Computed values

Q: What does DD-PBE0 on HSE06 geometries give for Al on Si's site next to Al on Si's site in α-quartz SiO2 (space group P3221) (charge -1, spin 1/2, about C1 symmetry, nucleus: O with 1 Si at 1.58 Å and 1 Al at 1.71 Å, 2.67 Å from the atom with the most spin)?
A: The ¹⁷O A_iso is -11.1 MHz, the axial component of the ¹⁷O hyperfine tensor, (A∥ − A_iso)/2 is -4.83 MHz, the ¹⁷O CQ is -3.68 MHz and the site spin magnetisation (Voronoi-cell integration) is 0.024 electrons.

Q: What does DD-PBE0 on HSE06 geometries give for a Ta(i) center in monoclinic HfO2 (charge 0, spin 1/2, about C1 symmetry, nucleus: O with 4 Hf at 2.11 to 2.26 Å, 3.29 Å from the atom with the most spin)?
A: The ¹⁷O A_iso is -16.9 MHz, the axial component of the ¹⁷O hyperfine tensor, (A∥ − A_iso)/2 is -3.58 MHz, the ¹⁷O CQ is -1.03 MHz and the site spin magnetisation (Voronoi-cell integration) is 0.051 electrons.